Computed values

At the r²SCAN+SOC level, conduction-band electrons in rock-salt lanthanum arsenide [Fm$\bar{3}$m] (remark: The undoped crystal's own electrons and holes change the coefficient by 10 μV/K or more up to 10¹⁹ per cm³ at 300 K, up to 10²⁰ at 600 K and up to 10²⁰ at 900 K, and the second set's often at heavier doping and lower temperature too. Those values hang on the overlap, and on giving electrons and holes the same relaxation time. r2SCAN can close a real gap. HSE06 gives these bands no gap) shows a peak τ-scaled power factor σS²/τ at 600 K under the constraint abs(S) ≥ 100 μV K⁻¹ of 19 ×10¹⁰ W/(m K² s) and a peak τ-scaled power factor σS²/τ at 900 K under the constraint abs(S) ≥ 100 μV K⁻¹ of 35 ×10¹⁰ W/(m K² s).

According to r²SCAN+SOC, holes in chalcopyrite GaAlAs2 [I-42d] has a peak relaxation-time-normalized power factor at 300 K of 9.9 ×10¹⁰ W/(m K² s), a peak relaxation-time-normalized power factor at 600 K of 35 ×10¹⁰ W/(m K² s) and a peak relaxation-time-normalized power factor at 900 K of 68 ×10¹⁰ W/(m K² s).

At the r²SCAN+SOC level, conduction-band electrons in mercury(II) tellurite (HgTeO$_{3}$) [P$\bar{1}$] shows a peak relaxation-time-normalized power factor at 300 K of 9.4 ×10¹⁰ W/(m K² s), a peak relaxation-time-normalized power factor at 600 K of 20 ×10¹⁰ W/(m K² s) and a peak relaxation-time-normalized power factor at 900 K of 26 ×10¹⁰ W/(m K² s).

According to r²SCAN+SOC, holes in ScAlWO6 [P-31c] has a peak relaxation-time-normalized power factor at 300 K of 23 ×10¹⁰ W/(m K² s), a peak relaxation-time-normalized power factor at 600 K of 40 ×10¹⁰ W/(m K² s) and a peak relaxation-time-normalized power factor at 900 K of 43 ×10¹⁰ W/(m K² s).

According to r²SCAN+SOC, holes in Ir$_{2}$CaP$_{2}$ [P3$_{2}$21] (remark: The undoped crystal's own electrons and holes change the coefficient by 10 μV/K or more up to 10¹⁸ per cm³ at 300 K, up to 10²⁰ at 600 K and up to 10²⁰ at 900 K, and the second set's often at heavier doping and lower temperature too. Those values, of which some even have their sign reversed, hang on the gap, and on giving electrons and holes the same relaxation time. r2SCAN usually makes a gap too narrow. HSE06 gives these bands a gap of 0.57 eV) has a peak relaxation-time-normalized power factor at 300 K of 15 ×10¹⁰ W/(m K² s), a peak relaxation-time-normalized power factor at 600 K of 27 ×10¹⁰ W/(m K² s) and a peak relaxation-time-normalized power factor at 900 K of 34 ×10¹⁰ W/(m K² s).

At the r²SCAN+SOC level, conduction-band electrons in bismuth oxysulfide (Bi$_{2}$O$_{2}$S) [I4/mmm] (remark: The undoped crystal's own electrons and holes change the coefficient by 10 μV/K or more up to 10¹⁸ per cm³ at 900 K, and the second set's often at heavier doping and lower temperature too. Those values hang on the gap, and on giving electrons and holes the same relaxation time. r2SCAN usually makes a gap too narrow. HSE06 gives these bands a gap of 1.27 eV) shows a peak τ-scaled power factor σS²/τ at 300 K under the constraint abs(S) ≥ 100 μV K⁻¹ of 2.2 ×10¹⁰ W/(m K² s), a peak τ-scaled power factor σS²/τ at 600 K under the constraint abs(S) ≥ 100 μV K⁻¹ of 6.8 ×10¹⁰ W/(m K² s) and a peak τ-scaled power factor σS²/τ at 900 K under the constraint abs(S) ≥ 100 μV K⁻¹ of 26 ×10¹⁰ W/(m K² s).

According to HSE06+SOC, holes in Sb4Te3Se3 [Cm] has a peak τ-scaled power factor σS²/τ at 300 K under the constraint abs(S) ≥ 100 μV K⁻¹ of 16 ×10¹⁰ W/(m K² s).

According to HSE06+SOC, holes in HfZnBa$_{2}$S$_{5}$ [Cmc2$_{1}$] has a peak relaxation-time-normalized power factor at 300 K of 6.7 ×10¹⁰ W/(m K² s), a peak relaxation-time-normalized power factor at 600 K of 15 ×10¹⁰ W/(m K² s) and a peak relaxation-time-normalized power factor at 900 K of 22 ×10¹⁰ W/(m K² s).